Computed values

Task: estimate the TPSS result for BaSr3Sn2O8 in Amm2 (remark: doubtful: it includes the strain energy of another functional's geometry).
Answer: ΔE_mix vs. I4/mmm Ba2SnO4 and I4/mmm Sr2SnO4 7.256 meV atom⁻¹